adsorbate-free MgO(100), ordered monolayer of the phosphonic acid C10H6F17O3P (R-PO(OH)2 → RPO3H* + H*, R = 1H,1H,2H,2H-perfluorodecyl, H* on a surface anion), coverage 3.25 molecules nm⁻², 2 per surface cell; rev-vdW-DF2; number of gauche defects in the chains: 0 per cell; avg. no. of bonds to substrate: 2 per molecule; mean bond length between adsorbate O and surface Mg: 2.07 Å
(111) face of bare iridium, ordered monolayer of the phosphonic acid C11H25O4P (R-PO(OH)2 → RPO3H* + ½ H2, R = 11-hydroxyundecyl), coverage 3.93 molecules nm⁻², 1 per surface cell; rev-vdW-DF2; number of gauche defects in the chains: 0 per cell; avg. no. of bonds to substrate: 2 per molecule; mean bond length between adsorbate O and surface Ir: 2.17 Å
diamond(111) fully terminated by H, one H per top-layer C atom, ordered monolayer of the alkyne C10H18 (C-H* + R-C≡CH → C-CH=CHR*, R = octyl), coverage 5.21 molecules nm⁻², 2 per surface cell; rev-vdW-DF2; number of gauche defects in the chains: 0 per cell; avg. no. of bonds to substrate: 1 per molecule; mean bond length from the molecule's C to the surface's C: 1.53 Å
bare Pt(111), ordered monolayer of the sulfonic acid C4H10O3S (R-SO3H → RSO3* + ½ H2, R = butyl), 4.28 molecules per nm², 2 per cell; rev-vdW-DF2 (remark: includes a rearrangement of the surface); number of gauche defects in the chains: 0 per cell; avg. no. of bonds to substrate: 2.5 per molecule; mean bond length between adsorbate O and surface Pt: 2.22 Å
uncovered (10-10) surface of hexagonal wurtzite-type ZnO, ordered monolayer of the alcohol C4H10O (R-OH → RO* + H*, R = butyl, H* on a surface anion), coverage 2.98 molecules nm⁻², 1 per surface cell; rev-vdW-DF2; number of gauche defects in the chains: 0 per cell; avg. no. of bonds to substrate: 1 per molecule; molecule–substrate bond length d(O–Zn): 1.94 Å
adsorbate-free GaN(10-10), ordered monolayer of the sulfonic acid C4H10O3S (R-SO3H → RSO3* + H*, R = butyl, H* on a surface anion), coverage 4.06 molecules nm⁻², 2 per surface cell; rev-vdW-DF2; number of gauche defects in the chains: 0 per cell; avg. no. of bonds to substrate: 1.5 per molecule; mean bond length between adsorbate O and surface Ga: 1.96 Å
bare Ni(111), ordered monolayer of the thiol C11H25NS (R-SH → RS* + ½ H2, R = 11-aminoundecyl), 4.81 molecules per nm², 1 per cell; rev-vdW-DF2; number of gauche defects in the chains: 0 per cell; avg. no. of bonds to substrate: 3 per molecule; mean bond length between adsorbate S and surface Ni: 2.18 Å
bare tetragonal SrTiO3(001), TiO2-ended, ordered monolayer of the sulfonic acid C12H26O3S (R-SO3H → RSO3* + H*, R = dodecyl, H* on a surface anion), coverage 4.95 molecules nm⁻², 3 per surface cell; rev-vdW-DF2; number of gauche defects in the chains: 0 per cell; avg. no. of bonds to substrate: 1.33 per molecule; mean bond length between adsorbate O and surface Ti: 2.00 Å
(110) face of bare tantalum, ordered monolayer of the amine C10H6F17N (R-NH2 → RNH2*, R = 1H,1H,2H,2H-perfluorodecyl), coverage 3.26 molecules nm⁻², 1 per surface cell; rev-vdW-DF2; number of gauche defects in the chains: 0 per cell; avg. no. of bonds to substrate: 1 per molecule; molecule–substrate bond length d(N–Ta): 2.34 Å
(110) face of bare niobium, ordered monolayer of the thiol C18H38S (R-SH → RS* + ½ H2, R = octadecyl), coverage 4.34 molecules nm⁻², 1 per surface cell; rev-vdW-DF2; number of gauche defects in the chains: 0 per cell; avg. no. of bonds to substrate: 4 per molecule; mean bond length between adsorbate S and surface Nb: 2.59 Å
bare α-Al2O3(0001), ordered monolayer of the carboxylic acid C12H25NO2 (R-COOH → RCOO* + H*, R = 11-aminoundecyl, H* on a surface anion), 2.56 molecules per nm², 1 per cell; rev-vdW-DF2; number of gauche defects in the chains: 0 per cell; avg. no. of bonds to substrate: 1 per molecule; molecule–substrate bond length d(O–Al): 1.82 Å
Si(111), with one OH on each top Si atom, ordered monolayer of the aminosilane C16H37NSi (O-H* + R-SiMe2(NMe2) → O-SiMe2R* + HNMe2, R = dodecyl), coverage 2.23 molecules nm⁻², 2 per surface cell; rev-vdW-DF2; number of gauche defects in the chains: 0 per cell; avg. no. of bonds to substrate: 1 per molecule; mean bond length between adsorbate Si and surface O: 1.67 Å